We ran r2SCAN on orthorhombic ScAl$_3$N$_4$ (space group Amm2, #38) (remark: doubtful: the cell and its end members may not have kept one structure) and found that its mixing energy relative to AlN and ScN in the P42/mnm structure is 74.03 meV per atom.